{"compound": "α-quartz SiO2", "space_group": "P3221", "system": "C on Si's site next to Ga on Si's site, charge -1", "method": "r2SCAN", "Bader charge of O (one atom 0.7 Å from the defect's centre) [e]": -1.27, "Bader charge of O (one atom 2.0 Å from the defect's centre) [e]": -1.41, "Bader charge of O (one atom 2.4 Å from the defect's centre, the lower in value of 2 sorts there) [e]": -1.50, "Bader charge of O (one atom 2.4 Å from the defect's centre, the higher in value of 2 sorts there) [e]": -1.39, "Bader charge of O (one atom 2.6 Å from the defect's centre) [e]": -1.39, "Bader charge of O (one atom 2.8 Å from the defect's centre) [e]": -1.50}
{"compound": "monoclinic HfO₂(1̄11) hydroxylated to 2.3 bridged and 2.3 terminal OH groups/nm²", "system": "O atom (bonded to H and O; donating an H bond to O) of intact adsorbed H2O2, 0.76 nm⁻² coverage", "method": "r2SCAN on r2SCAN+rVV10 geometries", "remark": "less sure, as electrons probably drifted into a level that the hole pulls down", "Bader charge of O (with the core hole, counting its charge) [e]": -0.38, "adsorbate's gain of Bader electrons with the core hole (which overstates the charge transfer)": 0.32}